{"formula": "CsRb2LaCl6", "sg": "R3", "xc": "r2SCAN+rVV10 shifted to the HSE06 gap", "refractive index at 589 nm (across c)": 1.58, "refractive index at 589 nm (along c)": 1.57}
{"formula": "Ba4B11O20F", "sg": "Cmc2_1, orthorhombic", "xc": "r2SCAN shifted to the HSE06 gap", "refractive index at 589 nm (along a)": 1.63, "refractive index at 589 nm (along b)": 1.65, "refractive index at 589 nm (along c)": 1.63}
{"formula": "TlGaPaCl6", "sg": "P-31c, trigonal", "xc": "r2SCAN+rVV10 shifted to the HSE06 gap", "refractive index at 589 nm (across c)": 1.83, "refractive index at 589 nm (along c)": 1.77}
{"formula": "ordered Hf0.875Zr0.125O2", "sg": "P-1, triclinic", "xc": "r2SCAN shifted to the HSE06 gap", "refractive index at 589 nm (at 44° from c)": 2.06, "refractive index at 589 nm (at 52° from b)": 2.12, "refractive index at 589 nm (at 48° from a)": 2.13}
{"formula": "Cs2BaI4", "sg": "C2/m", "xc": "r2SCAN+rVV10 shifted to the HSE06 gap", "refractive index at 589 nm (at 14° from a)": 1.84, "refractive index at 589 nm (along b)": 1.86, "refractive index at 589 nm (at 39° from c)": 1.87}
{"formula": "Na2SrZrF8", "sg": "I-4, tetragonal", "xc": "r2SCAN shifted to the HSE06 gap", "refractive index at 589 nm (across c)": 1.45, "refractive index at 589 nm (along c)": 1.46}
{"formula": "Ba2SrWN4", "sg": "Pmn21", "xc": "r2SCAN shifted to the HSE06 gap", "refractive index at 589 nm (along a)": 2.39, "refractive index at 589 nm (along b)": 2.40, "refractive index at 589 nm (along c)": 2.36}
{"formula": "WOI3", "sg": "P4_2/mnm, tetragonal", "xc": "r2SCAN+U+rVV10 shifted to the HSE06 gap", "refractive index at 589 nm (across c)": 2.84, "refractive index at 589 nm (along c)": 3.35}
{"formula": "Rh2S2BrCl", "sg": "Cm, monoclinic", "xc": "r2SCAN+rVV10 shifted to the HSE06 gap", "refractive index at 589 nm (nearly perpendicular to the bc plane)": 2.98, "refractive index at 589 nm (at 5° from c)": 3.55, "refractive index at 589 nm (along b)": 3.65}
{"formula": "strontium iron niobate", "sg": "P4/mmm, tetragonal", "xc": "r2SCAN+U shifted to the HSE06 gap", "refractive index at 589 nm (across c)": 2.24, "refractive index at 589 nm (along c)": 2.25}
{"formula": "HgBeSe2", "sg": "Pna2_1, orthorhombic", "xc": "r2SCAN shifted to the HSE06 gap", "refractive index at 589 nm (along a)": 2.94, "refractive index at 589 nm (along b)": 3.18, "refractive index at 589 nm (along c)": 3.17}
{"formula": "FeSn2V3(PO4)6", "sg": "P1, triclinic", "xc": "r2SCAN+U shifted to the HSE06 gap", "refractive index at 589 nm (at 49° from b)": 2.14, "refractive index at 589 nm (at 35° from c)": 2.17, "refractive index at 589 nm (at 10° from a)": 2.62}
{"formula": "Cs4Ni3F10", "sg": "Cmce, orthorhombic", "xc": "r2SCAN+U shifted to the HSE06 gap", "refractive index at 589 nm (along a)": 1.55, "refractive index at 589 nm (along b)": 1.56, "refractive index at 589 nm (along c)": 1.55}
{"formula": "C11H12ClF3N2O2RuS", "sg": "P-1, triclinic", "xc": "r2SCAN+rVV10 shifted to the HSE06 gap", "refractive index at 589 nm (at 41° from b)": 1.71, "refractive index at 589 nm (at 34° from a)": 1.73, "refractive index at 589 nm (at 53° from c)": 1.85}
{"formula": "Cs3Pb2Br3Cl4", "sg": "Immm, orthorhombic", "xc": "r2SCAN+rVV10 shifted to the HSE06 gap", "refractive index at 589 nm (along a)": 1.95, "refractive index at 589 nm (along b)": 2.10, "refractive index at 589 nm (along c)": 1.94}
{"formula": "alpha-MnCl2·4H2O", "xc": "r2SCAN+U+rVV10 shifted to the HSE06 gap", "refractive index at 589 nm (at 17° from a)": 1.61, "refractive index at 589 nm (along b)": 1.62, "refractive index at 589 nm (at 37° from c)": 1.66, "expt.": "refractive index = 1.575 (monoclinic, at 589 nm)"}